First-principles data

YSc2InN4 (yttrium scandium indium nitride) (space group P2/m)
functional: PBEsol
ΔEf: -1.43 eV atom⁻¹

C2SiZr (space group P6_3mc)
functional: WC
ΔEf: -0.01 eV atom⁻¹

intermetallic Ti2ReGa2 (space group P4/mbm)
functional: r²SCAN
ΔEf: -0.47 eV atom⁻¹

KRuO3 (potassium ruthenium oxide) (space group R-3)
functional: SevenNet-l3i5 (machine-learned potential)
ΔEf: -1.21 eV atom⁻¹

Ba2BrNaO6 (space group Fm-3m)
functional: LDA
ΔEf: -1.90 eV atom⁻¹

Co2N (cobalt nitride) (space group P-31m)
functional: PBEsol
ΔEf: -0.04 eV atom⁻¹

intermetallic W3Ni4 (space group I4/mmm)
functional: LDA
remark: doubtful: it includes the strain energy of another functional's geometry
ΔEf: 0.04 eV atom⁻¹

RuSn2 (space group Fm-3m)
functional: PBEsol
ΔEf: -0.07 eV atom⁻¹

CoNb2O6 (cobalt niobium oxide) (space group C2/m)
functional: LDA
remark: doubtful: it includes the strain energy of another functional's geometry
ΔEf: -2.30 eV atom⁻¹

intermetallic TaRuCoNi (space group Pmmm)
functional: SOGGA
ΔEf: -0.27 eV atom⁻¹

RuN4 (ruthenium nitride) (space group P-1)
functional: PET-OMat-S (machine-learned potential)
remark: doubtful: it relaxed to a cell whose proportions differ from the given one's by over 8%
ΔEf: 0.53 eV atom⁻¹

Pt2Mo-type VNi2 (space group Immm)
functional: AM05
ΔEf: -0.27 eV atom⁻¹